diamond cubic silicon, substitutional Ti, charge -1, spin 1/2, about D2d symmetry, nucleus: Si with 3 Si at 2.33 to 2.34 Å and 1 Ti at 2.50 Å, 2.5 Å from the atom with the most spin, mean of 4 alike
functional: r2SCAN on HSE06 geometries
remark: sensitive to the k-mesh; the isotropic part lacks core polarization
²⁹Si a_iso: 25.9 MHz
²⁹Si dipolar hyperfine coupling T (A∥ = a_iso + 2T): 1.44 MHz